Computed values

Compound & Space group & Case & Functional & Remark & Result \\
\hline
ordered Ga$_{0.75}$Al$_{0.25}$P & P$\bar{4}$3m & Ni$_\text{Ga}$, ordered alloy & HSE06 & this method missed its lab check on levels & emission bandwidth at 300 K for hole capture by a center of charge -2 0.23 eV \\
ordered Mg$_{0.75}$Cd$_{0.25}$Te & P$\bar{4}$3m & Pt$_\text{Cd}$, ordered alloy & DD-RSH-CAM & - & emission bandwidth at 300 K for hole capture by a center of charge -1 0.31 eV \\
GaAl3P4 & P-43m & C on Al's site, an ordered alloy & DD-RSH-CAM & a charge may not be stable; this method missed its lab check on levels & emission bandwidth at 300 K for hole capture by a center of charge 0 0.54 eV \\
InAl3P4 & P-43m & Ge on In's site, an ordered alloy & DD-RSH-CAM & this method missed its lab check on levels & emission bandwidth at 300 K for hole capture by a center of charge 0 0.23 eV \\
YAG (yttrium aluminium garnet) & Ia$\bar{3}$d & Ba$_\text{Y}$ & HSE06 & a lower state may be missing; not checked against measurements & photoluminescence linewidth at 300 K for recombination of a conduction-band electron with the defect in charge state 0 0.66 eV \\
ordered Mg$_{0.125}$Zn$_{0.875}$Se & F$\bar{4}$3m & Mn$_\text{i}$, ordered alloy & DD-RSH-CAM & a lower state may be missing; this method missed its lab check on levels & emission bandwidth at 300 K for hole capture by a center of charge +1 0.55 eV \\
luzonite-type Ga$_{0.75}$Al$_{0.25}$As & - & Au$_\text{Ga}$, ordered alloy & DD-RSH-CAM & - & photoluminescence linewidth at 300 K for recombination of a conduction-band electron with the defect in charge state -1 0.23 eV \\
cubic Sc2O3 & Ia-3 & interstitial Ta & HSE06 & a lower state may be missing; an unsure finite-size correction; this method missed its lab check on levels & photoluminescence linewidth at 300 K for recombination of a conduction-band electron with the defect in charge state +5 0.68 eV \\